DFT results

Nb$_{3}$BaO$_{6}$ (space group P6$_{3}$22) was studied in DFT-r2SCAN, where its formation energy from the elements equals -2.84 eV atom⁻¹.
Be$_{4}$Co$_{3}$Fe (space group Im$\bar{3}$m) was studied in DFT-r2SCAN, where its formation energy from the elements equals -0.14 eV atom⁻¹.
Within r2SCAN+rVV10, defect chalcopyrite Al$_{2}$CdS$_{4}$ is found to have a formation energy from the elements of -1.16 eV atom⁻¹.
Within DFT-r2SCAN, Sc3Pd2Au4 (space group I4/mmm) is found to have a formation energy from the elements of -0.88 eV atom⁻¹.
Zr$_{7}$N$_{6}$ (space group R$\bar{3}$) was studied in DFT-r2SCAN, where its formation energy from the elements equals -1.82 eV atom⁻¹.
Within DFT-r2SCAN, Rh2O3(II)-type Al$_{2}$O$_{3}$ is found to have a formation energy from the elements of -3.21 eV atom⁻¹. In the lab, Al2O3 (phase not stated) shows a formation enthalpy of -1676 kJ/mol (298.15 K).
Within HSE06+D3, Al$_{2}$AgLiTe$_{4}$ (space group I$\bar{4}$) is found to have a formation energy from the elements of -0.59 eV atom⁻¹.
Ta$_{3}$YLa$_{2}$O$_{12}$ (space group C2/c) was studied in DFT-r2SCAN, where its formation energy from the elements equals -3.52 eV atom⁻¹.
Within DFT-HSE06, InCdMgLiTe₄ (space group I4̄) is found to have a formation energy from the elements of -0.79 eV atom⁻¹.
Pt$_{3}$ScB (space group P4/nmm) was studied in DFT-r2SCAN, where its formation energy from the elements equals -0.85 eV atom⁻¹.
Within DFT-PBEsol, GaCu$_{2}$Sr (space group R$\bar{3}$m) is found to have a formation energy from the elements of -0.25 eV atom⁻¹.
Within r2SCAN+rVV10, Sn$_{4}$CdTe$_{5}$ (space group P3m1) is found to have a formation energy from the elements of -0.31 eV atom⁻¹.